Simulation summary

α-quartz SiO2, substitutional carbon impurity at the silicon site next to a substitutional germanium impurity at the silicon site, N↑ − N↓ equivalent to 0 μB at q = 0 and 1 μB at q = -1 by HISS (remark: one charge is never the lowest (negative U); one vibration describes it poorly; from an extrapolated curve; such values missed their lab check) -> SHR in charge state -1, from the geometry of charge state 0 81